Calculated properties

At the rev-vdW-DF2 level, the (001) surface of Rh2B (Pnnm) (4.7 Å film) shows a work function of 5.36 eV.

According to r2SCAN meta-GGA, the (11-20) surface of Co5NiCu (R3m) (6.1 Å film) has a work function of 4.47 eV.

According to DFT-LDA, the (110) surface of IrNiO4 (I41md, tetragonal) (4.4 Å thick) has a work function of 6.53 eV.

According to DFT (PBEsol), the (10-10) surface of Fe5Sn (P-3m1) (7.1 Å film) has a work function of 4.24 eV.

At the DFT (PBEsol) level, the (001) surface of CrPd2Au6 (C2/m) (12.1 Å film) (remark: not the ground state) shows a work function of 5.20 eV.

According to DFT-LDA, the (11-20) surface of Ti2GaC (R-3m, rhombohedral) (6.1 Å thick) has a work function of 3.48 eV.

At the TM level, the (001) surface of Ta2WC3 (I4/mmm) (6.6 Å film) shows a work function of 3.63 eV.

According to DFT (PBEsol), the (100) surface of Nb4WSi3 (I4/mcm, tetragonal) (9.9 Å thick) has a work function of 4.29 eV.

At the DFT-LDA level, the (11-20) surface of BaAuGe (P-6m2, hexagonal) (11.1 Å thick) shows a work function of 3.03 eV.

At the rev-vdW-DF2 level, a free-standing 2D crystal of Bi2Te3-type diindium tritelluride (1 ML) shows a work function of 5.57 eV.

At the MS-B86bl level, the (001) surface of Ni4AgS8 (F-43m, cubic) (4.8 Å thick) shows a work function of 5.59 eV.

According to DFT (PBEsol), the (110) surface of pyrite-type GeN2 (Pa-3, cubic) (9.9 Å thick) has a work function of 5.01 eV.

According to r2SCAN meta-GGA, a (0001)-cut slab of Ta2Nb5 (roughly 13 Å in thickness, a {111} face of the cubic parent, outermost tantalum substituted with molybdenum) has a work function of 4.09 eV.

At the r2SCAN meta-GGA level, the (010) surface of ZrCuGa (Pnma, orthorhombic) (8.3 Å thick) shows a work function of 4.32 eV.

According to DFT (PBEsol), the (0001) surface of RhNi3 (P63/mmc) (4.1 Å film) has a work function of 5.18 eV.

According to HSE06 hybrid DFT, the (11-20) surface of Ta4Mo3 (R3m) (11.3 Å film) has a work function of 4.78 eV.